Calculated properties

formula	space group	method	remark	result
CuHg2GaTe4	I-42m	HSE	-	calculated least direct gap 0.59 eV; calculated band gap with spin-orbit coupling 0.31 eV; calculated least direct gap with spin-orbit coupling 0.31 eV
Ba3Ni4As4	Pmmm	r²SCAN	-	nearest neighbours (Ni–As) 2.32 Å; nearest neighbours (Ba–Ni) 3.25 Å
AgNiSbS3	P2_12_12_1	r²SCAN	-	electrons per atom (filled shells, Ag 4d) 9.8; band centre from the valence band top (filled shells, Ag 4d) -3.54 eV; electrons per atom (filled shells, Ni 3d) 8.7; band centre from the valence band top (filled shells, Ni 3d) -1.49 eV; electrons per atom (filled shells, Sb 5s) 1.8; band centre from the valence band top (filled shells, Sb 5s) -8.72 eV
CaFe2Ga2C	P4/mmm	HSE	-	calculated band gap 0.00 eV
RbNdSe2	R-3m	r2SCAN+rVV10	4f levels left out	gap slope with pressure -51.6 meV/GPa; calculated gap slope with log volume 1.99 eV; calculated least direct gap slope with log volume 2.16 eV; hydrostatic bulk modulus 38.7 GPa
CrVO3	P1	r2SCAN+U shifted to the HSE06 gap	-	refractive index at long wavelengths 2.32; electronic permittivity 5.39; refractive index at 589 nm 2.44; birefringence at long wavelengths 0.060; birefringence at 589 nm 0.085; onset of direct absorption at 1 per μm 2.77 eV
Sc3IrO6	R-3	r²SCAN	-	mean electron effective mass 3.80 electron masses
YIr2In7	I4/mmm	r²SCAN	-	shear modulus 39.0 GPa; Young's modulus 102 GPa; Poisson ratio 0.31; density 9.38 g/cm³; hydrostatic bulk modulus 88.2 GPa; universal anisotropy index 0.09
NiIr3Sb8	P2/m	r²SCAN	-	states at Fermi level with spin-orbit coupling 0.30 per eV per atom
Ba2CeAlS5	Cmc21	r2SCAN+rVV10 shifted to the HSE06 gap	-	calculated onset above band gap 0.38 eV; onset of direct absorption at 10 per μm 5.37 eV; direct absorption at 589 nm 0.00 per μm; efficiency of an ideal solar cell 0.5 μm thick by direct absorption 4.1 %
Li2PaMoO6	P-1	r²SCAN	-	magnetisation 0.10 T
YPt5Al2	I4/mmm	r²SCAN	-	mean Bader basin volume (Y) 12.6 Å³; mean Bader basin volume (Pt) 21.0 Å³; mean Bader basin volume (Al) 4.4 Å³
CsTlAgBr6	C2	HSE	-	calculated least direct gap 1.31 eV; calculated band gap with spin-orbit coupling 1.21 eV
Ba3SrBe2O6	P-3m1	r2SCAN shifted to the HSE06 gap	-	refractive index at long wavelengths 1.83; electronic permittivity 3.33; refractive index at 589 nm 1.86; birefringence at long wavelengths 0.047; birefringence at 589 nm 0.054; Abbe number 33
Zn2CrSbO6	P2_1/m	r2SCAN+U shifted to the HSE06 gap	-	refractive index at 589 nm (at 30° from a) 2.11; refractive index at 589 nm (along b) 2.12; refractive index at 589 nm (at 30° from c) 2.13
HfZrNi	Cm	r²SCAN	-	mean Bader charge (Hf) 0.73 e; mean Bader charge (Zr) 0.92 e; mean Bader charge (Ni) -1.65 e